VTaC₂ in P4/mmm, #123 was studied in GGA-PBE, where its C13 equals 114.5 GPa, its C33 equals 694.8 GPa, its C44 equals 180.0 GPa, its Poisson's ratio (Voigt–Reuss–Hill average) equals 0.215, its polycrystalline P-wave velocity equals 7.596 km s⁻¹ and its aggregate shear-wave velocity VS equals 4.579 km s⁻¹.
Within GGA-PBEsol, LiCo2 in P63/mmc is found to have a C13 of 69.67 GPa, a C33 of 209.1 GPa, a C44 of 45.26 GPa, a maximum spin magnetic moment on a single atom of 1.632 μ_B and a Poisson's ratio (Voigt–Reuss–Hill average) of 0.290.
TiNbCN in P4/mmm, #123 was studied in GGA-PBEsol, where its C13 equals 124.4 GPa, its C33 equals 675.9 GPa and its C44 equals 168.7 GPa.
Within GGA-PBE, Fe₄Co₃Ni in P4/mmm, #123 is found to have a C13 of 162.7 GPa, a C33 of 224.0 GPa, a C44 of 115.9 GPa and a maximum spin magnetic moment on a single atom of 2.788 μ_B.
YScInN₃ in I4mm, #107 was studied in GGA-PBE, where its C13 equals 115.5 GPa, its C33 equals 233.7 GPa, its C44 equals 112.5 GPa, its Poisson's ratio (Voigt–Reuss–Hill average) equals 0.243, its polycrystalline P-wave velocity equals 6.994 km s⁻¹ and its aggregate shear-wave velocity VS equals 4.074 km s⁻¹.
Within PBE+D3(BJ), In₃GaS₄ in P3m1, #156 is found to have a C13 of 12.20 GPa, a C33 of 39.52 GPa, a C44 of 9.82 GPa and a Poisson's ratio (Voigt–Reuss–Hill average) of 0.264.
HfZrCu in I4mm was studied in GGA-PBEsol, where its C13 equals 101.2 GPa, its C33 equals 166.2 GPa, its C44 equals 72.57 GPa, its Poisson's ratio (Voigt–Reuss–Hill average) equals 0.307, its polycrystalline P-wave velocity equals 4.441 km s⁻¹ and its aggregate shear-wave velocity VS equals 2.342 km s⁻¹.
ZnSiN2 in R3m was studied in GGA-PBE, where its C13 equals 82.54 GPa, its C33 equals 344.3 GPa and its C44 equals 75.52 GPa.